{"compound": "transition state for the gas-phase protolysis reaction IrCl(CO)3 + H2O2 → Ir(OOH)(CO)3 + HCl", "system": "singlet path", "method": "ωB97X-D3(BJ)", "Ir-Cl distance (breaking bond) [angstrom]": 3.16, "Ir-Cl Mayer bond order (breaking bond)": 0.19, "H-O distance (breaking bond) [angstrom]": 1.05, "H-O Mayer bond order (breaking bond)": 0.72, "interatomic distance R(Ir-O) of the incipient bond [angstrom]": 2.13, "Mayer bond order (MBO) of the Ir–O bond being formed": 0.45}